First-principles data

rVV10 predicts that W3MoSe8 (space group P-6m2, no. 187) (+2.4% biaxial strain in (0001), no Poisson relaxation) (remark: without LO-TO splitting) has a top zone-centre optical mode of 322 cm-1.

HSE gives Mg3AsClI2 (space group Pm, no. 6) a calculated VBM–CBM gap of 2.43 eV.

TASK predicts that FeRh2In (space group P4/mmm, no. 123) (9 GPa) has a magnetic moment of 1.15 μB per atom.

HSE gives AgScO2 (space group R-3m) a density of states within about 0.2 eV of the Fermi energy of 0.408 states/eV per atom and an average Fermi velocity of 2.824 10⁵ m/s.

BEEF-vdW gives HfMoPtS6 (space group P3m1, no. 156) a density of states within about 0.2 eV of the Fermi energy of 0.186 states/eV per atom.

LDA predicts that TiVMo2O6 (space group R3, no. 146) (+1.2% (0001) biaxial strain) (remark: doubtful) has a magnetic moment of 0.10 μB per atom.

rVV10 gives Zr4S5Se3 (space group Pm, no. 6) a K_0 of 37 GPa.

r²SCAN gives GaAl2As3 (space group P6_3mc, no. 186) a softest optical mode frequency at q = 0 (negative if unstable) of 41.12 cm-1, an orientation-averaged phonon thermal conductivity at 300 K of 43.41 W m⁻¹ K⁻¹, an in-plane (⊥ c) lattice thermal conductivity at 300 K of 49.48 W m⁻¹ K⁻¹, a lattice thermal conductivity in the c direction at 300 K of 31.27 W m⁻¹ K⁻¹ and a direction-averaged lattice contribution to the thermal conductivity at 300 K with every element isotopically pure of 43.99 W m⁻¹ K⁻¹.

r²SCAN predicts that PbBiO2F (space group P2_1/m, no. 11) (+0.75% uniaxial strain parallel to [001]) (remark: without LO-TO splitting) has a top zone-centre optical mode of 485 cm-1.

GGA-PBEsol gives IrW3O8 (space group Immm, no. 71) (remark: doubtful: the cell and its end members may not have kept one structure) a mixing enthalpy with respect to P42/mnm IrO2 and P42/mnm WO2 of 22.18 meV atom⁻¹.

optB86b-vdW predicts that Co2AlRu3Cu2 (space group I4mm, no. 107) has a magnetic moment of 0.33 μB per atom.

GGA-PBEsol predicts that GaAl3As3Sb (space group R3m) has a K_0 of 66 GPa.

HSE predicts that Rh3As2 (space group P-3m1, no. 164) has a calculated VBM–CBM gap of 0.00 eV.

LDA gives CaSnSeO6 (space group P312, no. 149) a Debye temperature from elastic constants of 491.4 K.

LAK gives NaRhTe2 (space group R-3m, no. 166) a calculated VBM–CBM gap of 0.51 eV.

GGA-PBEsol gives ScGa2N3 (space group Imm2) (remark: doubtful) a directional harmonic mean hole mass ⟨1/m_h*⟩⁻¹ of 1.960 m_e.